With DFT-HSE06, we obtain for TaAlCu4 (F-43m) a theoretical band gap of 0.0 eV.
Calculations on In6Bi3Te2Se (C2/m) with GAM yield a formation energy of 0.0 eV/atom.
Calculations on ZnO (under uniaxial strain of +1% in the [1-100] direction) with DFT-r2SCAN yield a lattice constant a of 3.256 Å, a lattice constant c of 5.197 Å, a density of 5.707 g/cm³, a mean distance to the nearest neighbour of 1.972 Å, a shortest distance from Zn to its first shell of neighbours of 1.972 Å and a longest distance from Zn to its first shell of neighbours of 1.980 Å. Experimentally, unstrained ZnO (wurtzite, P63mc) has a = 3.249, c = 5.207 Å (298 K, natural zincite). Experimentally, unstrained ZnO (zincite, P63mc) has a density of 5.675 g/cm³ (298 K, theoretical, from X-ray diffraction).
Calculations on MgCd2O3 (P-3m1) (-1.5% biaxial strain in the (0001) plane) with DFT-PBEsol yield a lowest optical phonon at the zone centre (negative if imaginary) of 95.79 cm⁻¹, a mean lattice thermal conductivity at 300 K of 6.481 W/(m K), a lattice thermal conductivity across the c axis at 300 K of 6.830 W/(m K), a lattice thermal conductivity along the c axis at 300 K of 5.784 W/(m K) and a mean lattice thermal conductivity at 300 K with a single isotope of each element of 6.596 W/(m K).
Calculations on orthorhombic ZrPdAuAl (Imm2) with DFT-r2SCAN (remark: doubtful: the cell and its end members may not have kept one structure) yield an energy of mixing from ZrAu2Al and ZrPd2Al in the Fm-3m structure of -5.159 meV/atom.
With DFT-HSE06, we obtain for rhombohedral Cu2InSnSb2 (R3m) a density of states within about 0.2 eV of the Fermi level of 0.273 states/eV per atom.
With PET-OMat-S (machine-learned potential), we obtain for tetragonal Na2TlPSe4 (I-42m) a formation energy of -0.6 eV/atom.
With B3PW91, we obtain for beta-Ga2O3 ((100) in-plane biaxial strain of -1.2%) a theoretical smallest direct gap of 4.491 eV. Measurements on unstrained Ga2O3 (β, monoclinic, C2/m) find a smallest direct gap of 4.76 eV.
With HISS, we obtain for orthorhombic Sr2IrRhN2 (Pmmm) a lowest optical phonon at the zone centre (negative if imaginary) of 70.86 cm⁻¹.
Calculations on rhombohedral CaCdZn5Se7 (R3m) with DFT (LDA) yield a hole mass (harmonic mean over directions) of 0.392 m_e.
With DFT-HSE06, we obtain for ZrPtGa (P63/mmc) (remark: without LO-TO splitting) a highest zone-center phonon frequency of 260 cm-1.
Calculations on alpha-GeTe (R3m) (-1% uniaxial strain along [1-100]) with DFT-HSE06 yield a theoretical smallest direct gap of 1.032 eV, an energy relative to the unstrained cell of 0.616 meV/atom and a uniaxial stress, positive in tension of -0.709 GPa.